Calculations on a two-dimensional (2D) nanosheet of AgP₂BiSe₆ (both in-plane lattice constants changed by -1.5%) with PW91 (remark: doubtful) yield an ionization energy of 5.73 eV. With DFT-PBEsol, we obtain for a two-dimensional (2D) nanosheet of ZrPtS₂Se₂ (both in-plane lattice constants changed by +0.75%) (remark: doubtful) an ionization energy of 5.45 eV. Calculations on a two-dimensional (2D) nanosheet of manganese diiodide (uniaxial strain εxx = -1%, x ∥ shortest lattice vector) with DFT-PBEsol yield an ionization energy of 5.30 eV. Calculations on a two-dimensional (2D) nanosheet of Ga₃As₂N (keeping the Ga₃P₂N lattice) with DFT (r2SCAN) yield an ionization energy of 4.89 eV. With revPBE+D3(BJ), we obtain for a sheet of CaCl2 (+2.4% biaxial strain in its plane) an ionization energy of 8.04 eV. With DFT-PBE, we obtain for a two-dimensional (2D) nanosheet of WSSe (remark: doubtful) an ionization energy of 5.77 eV. With r²SCAN+rVV10, we obtain for a two-dimensional (2D) nanosheet of W₂SSe₃ (remark: doubtful) an ionization energy of 5.33 eV. With PW91, we obtain for a two-dimensional (2D) nanosheet of indium monoselenide (both in-plane lattice constants changed by -0.75%) an ionization energy of 6.03 eV. With hybrid DFT (HSE06), we obtain for a sheet of CdBr2 (+1.5% biaxial strain in its plane) an ionization energy of 8.13 eV. With DFT (r2SCAN), we obtain for a two-dimensional (2D) nanosheet of silicon phosphide an ionization energy of 6.03 eV. Calculations on a sheet of Zn2In2O5 with RPBE yield an ionization energy of 7.96 eV. With PW91, we obtain for a two-dimensional (2D) nanosheet of Mo₂SeS₃ an ionization energy of 5.76 eV. With DFT-PBE, we obtain for a two-dimensional (2D) nanosheet of SnZnTe₂ (remark: doubtful) an ionization energy of 5.67 eV. Calculations on a two-dimensional (2D) nanosheet of In₂SeS (both in-plane lattice constants changed by +1%) with DFT-PBEsol (remark: doubtful) yield an ionization energy of 6.21 eV. Calculations on a sheet of ZrNBr (-1% biaxial strain in its plane) with DFT (LDA) yield an ionization energy of 6.57 eV. With HSE06@PBE, we obtain for a two-dimensional (2D) nanosheet of ZrSSe (remark: doubtful) an ionization energy of 6.35 eV.